Simulation summary

| Formula | Space group | Case | Functional | Remark | Result | expt. |
|---|---|---|---|---|---|---|
| La4Te3 | I-43d | (310) surface | r2SCAN+rVV10 | - | surface energy per unit area 0.90 J m⁻² | - |
| hexagonal carborundum | P6_3 | - | DFT-r2SCAN | - | shear modulus 189 GPa; modulus of elasticity in tension 442 GPa | SiC (hexagonal, P63mc): Young's modulus 480 GPa (293 K); SiC (phase not stated): shear modulus 168 GPa (298 K) |
| tetragonal LiPt4CuZnAl | P4/mmm | - | RPBE | −0.60 eV on another face | energy of adsorption of OH (GGA-RPBE) -0.08 eV | - |
| tetragonal SnGe9 | I-4m2 | - | r2SCAN+rVV10 | - | V/N 23.7 Å³ per atom | - |
| rhombohedral Sr2Mg2ON2 | R-3m | - | DFT-HSE06 | - | computed bandgap energy 3.18 eV | - |
| half-Heusler TiNiSn | F-43m | (110) surface, no spin | DFT-r2SCAN | - | surface energy per unit area 2.03 J m⁻² | - |
| monoclinic Ge16O | Cm | without spin polarization | DFT-r2SCAN | - | formation enthalpy -0.08 eV/atom | - |
| orthorhombic Pt2Sc2O7(011) surface | Imma | - | DFT-r2SCAN | may be polar | surface energy per unit area 1.58 J m⁻² | - |
| BaGe2 | Pnma | - | DFT-r2SCAN | - | net spin moment 0.00 μ_B/atom | - |
| tetragonal NaLiZnSnS4 | I-4 | - | DFT-HSE06 | - | computed minimum vertical gap between the valence and conduction bands 2.76 eV | - |
| Ti3WAl2 | P-3m1 | - | DFT-r2SCAN | - | shear modulus 82 GPa; modulus of elasticity in tension 208 GPa | - |
| trigonal CsHf2PTe2(01-12) surface | P-3m1 | - | r2SCAN+rVV10 | - | work function Φ 2.82 eV | - |
| Ge31MoAsTe7Se24 | Cm | - | r2SCAN+rVV10 | the magnetic order is undecided | maximum on-site magnetic moment 2.05 Bohr magnetons; magnetization 0.02 T; energy of the lowest non-ferromagnetic order relative to the ferromagnetic state 0.0 meV per magnetic atom | - |
| Sc4Hf3O12 | P-1 | (20-1) surface | DFT-r2SCAN | - | surface energy per unit area 1.21 J m⁻² | - |
| AgGa4As3Se2 | I-4m2 | - | r2SCAN+rVV10 | - | ionisation energy of a hydrogen-like donor 5.8 meV; orbit radius of a donor electron in the hydrogenic model 99.3 Å; ε_static (point-charge screening) 12.4 | - |
| tetragonal CaCdW2O8(112) surface | I-4 | - | DFT-r2SCAN | - | surface energy per unit area 0.64 J m⁻² | - |
| trigonal Mg2GeSeBrCl3 | P3m1 | - | DFT-r2SCAN | - | ρ 3.11 g/cm³; energy above the convex hull of competing phases 27 meV/atom; cohesive energy of the solid 3.45 eV/atom | - |
| Ba3(P2S6)S | P63 | - | r2SCAN+rVV10 | - | formation enthalpy -1.38 eV/atom | - |
| monoclinic Ba28In24OSe19(001) surface | Cm | - | r2SCAN+rVV10 | - | surface energy per unit area 0.36 J m⁻² | - |
| cubic Sc6WN8 | Fm-3m | - | DFT (LDA) | - | ρ 5.53 g/cm³; energy above the convex hull of competing phases 57 meV/atom | - |
| rhombohedral Na3AgMo2O8(01-12) surface | R-3m | another termination | DFT-r2SCAN | may be polar | surface energy per unit area 1.13 J m⁻² | - |
| triclinic CaMgMo6Se8 | P-1 | neutral Se vacancy defect, under selenium-rich conditions | DFT-r2SCAN | - | defect formation energy 3.42 eV | - |
| tetragonal NaIr5Zn2Al2As | P4/nmm | - | DFT-r2SCAN | - | bulk modulus K 113 GPa | - |
| monoclinic TaSbO5 | Cc | - | r2SCAN+rVV10 | - | net spin moment 0.00 μ_B/atom | - |
| orthorhombic cadmium germanium nitride | Pna2_1 | - | r2SCAN+rVV10 | - | V/N 13.1 Å³ per atom | - |
| monoclinic PdTi7Ge16O48 | P2 | - | DFT-HSE06 | - | net spin moment 0.00 μ_B/atom | - |
| sphalerite zinc monoselenide | - | - | DFT-HSE06 | - | computed minimum vertical gap between the valence and conduction bands 2.47 eV; computed E_gap with SO coupling 2.33 eV | band gap 2.8 eV (cubic), band gap 2.8 eV (bulk) |
| ThAl3 | P63/mmc | (20-21) surface | DFT-r2SCAN | - | work function Φ 4.01 eV | - |
| monoclinic HfZr3I4F12 | C2/m | - | DFT-r2SCAN | - | shear modulus 17 GPa; modulus of elasticity in tension 43 GPa | - |
| tetragonal diplatinum silicide | - | - | r2SCAN+rVV10 | - | bulk modulus K 236 GPa | - |
| ZnSi5P | P-3m1 | - | GLLB-SC | - | computed offset of the lowest direct bandgap above the fundamental bandgap with the GLLB-SC functional 0.71 eV | - |
| tetragonal ZrCuGe2 | P4/nmm | - | DFT-r2SCAN | - | shear modulus 79 GPa; modulus of elasticity in tension 196 GPa | - |